DFT results

Compound  Case  Theory  Remark  Result
amorphous SiO2 with 4.1 OH per nm²  surface O atom (bonded to Si, and to Ge of the adsorbate; 0.7 Å below the adsorbate-free surface's top heavy atom; one of 2 alike) beside the adsorbed product of the step O-H* + O-GeF3* → (O)2GeF2* + HF (earlier: GeF4 binds at O-H and loses F as HF), coverage 0.69 per nm²  HSE06 ΔSCF on r2SCAN+rVV10 geometries  its lab check passed, but had no case like this; one small patch, and a learned potential made the glass; the surface is metastable, as it has a lower form; the product may have lower forms  E_B(O 1s) (adsorbate-free surface E_vac = 0, calibrated to one experimental line) 538.57 eV; ΔBE(O 1s) vs. the substrate peak 0.40 eV
hydroxylated monoclinic HfO₂(001) surface (7.6 bridging OH/nm²)  surface O atom (bonded to H, O and Hf; accepting an H bond from O; 0.8 Å above the adsorbate-free surface's top heavy atom) beside reacted XeF2 (split into Xe (with no bond to the surface) and 2 × F (on Hf)), adsorbed at a surface density of 0.95 × 10¹⁴ per cm²  r2SCAN ΔSCF on r2SCAN+rVV10 geometries  its lab check passed, but had no case like this; other products may be lower; less sure, as electrons probably drifted into a level that the hole pulls down  E_B(O 1s) (adsorbate-free surface E_vac = 0, calibrated to one experimental line) 539.79 eV; ΔBE(O 1s) vs. the substrate peak 4.49 eV; final-state component of the O 1s CLS (referenced to the substrate line) 0.57 eV
surface-hydroxylated (0001) α-Al₂O₃ (areal density of bridging OH = 15.3 nm⁻²)  surface O atom (bonded to 2 Al, and to Sb of the adsorbate; accepting an H bond from O; level with the adsorbate-free surface's top heavy atom) beside the adsorbed product of the step O-H* + SbCl3 → O-SbCl2* + HCl, adsorbed at a surface density of 0.73 × 10¹⁴ per cm²  HSE06 ΔSCF on r2SCAN+rVV10 geometries  its lab check passed, but had no case like this; the product may have lower forms; less sure, as electrons probably drifted into a level that the hole pulls down  E_B(O 1s) (adsorbate-free surface E_vac = 0, calibrated to one experimental line) 534.49 eV; ΔBE(O 1s) vs. the substrate peak 0.33 eV
hydroxylated monoclinic ZrO₂(1̄11) surface (4.5 bridging OH/nm²)  surface O atom (bonded to Zr, and to Zr of the adsorbate; accepting an H bond from O; 0.5 Å above the adsorbate-free surface's top heavy atom) beside the adsorbed product of the step O-H* + O-Zr(C5H5)(NMe2)2* → (O)2Zr(C5H5)(NMe2)* + HNMe2 (earlier: ZrCp(NMe2)3 binds at O-H and loses NMe2 as HNMe2), adsorbed at a surface density of 0.75 × 10¹⁴ per cm²  PBEsol ΔSCF on r2SCAN+rVV10 geometries  its lab check passed, but had no case like this; the product may have lower forms  E_B(O 1s) (adsorbate-free surface E_vac = 0, calibrated to one experimental line) 533.92 eV; ΔBE(O 1s) vs. the substrate peak -0.91 eV
hydroxylated anatase TiO2(001), with 4.7 terminal OH per nm²  surface O atom (bonded to H and Ti, and to Ti of the adsorbate; 0.3 Å above the adsorbate-free surface's top heavy atom) beside the adsorbed product of the step O-H* + TiI4 → O-TiI3* + HI, coverage 0.78 per nm²  r2SCAN ΔSCF on r2SCAN+rVV10 geometries  its lab check passed, but had no case like this; the real surface's full reconstruction is left out; the product may have lower forms  E_B(O 1s) (adsorbate-free surface E_vac = 0, calibrated to one experimental line) 537.19 eV; ΔBE(O 1s) vs. the substrate peak 1.54 eV; O 1s CLS in the initial-state approximation, relative to the substrate peak 0.51 eV; final-state component of the O 1s CLS (referenced to the substrate line) 1.03 eV
bare wurtzite ZnO(10-10)  surface O atom (bonded to 2 Zn, and to Si of the adsorbate; level with the adsorbate-free surface's top heavy atom) beside reacted SiH4 (split into SiH3 (on O) and H (on Zn)), coverage 0.75 per nm²  HSE06 ΔSCF on r2SCAN+rVV10 geometries  its lab check passed, but had no case like this; other products may be lower  E_B(O 1s) (adsorbate-free surface E_vac = 0, calibrated to one experimental line) 536.57 eV; ΔBE(O 1s) vs. the substrate peak 1.20 eV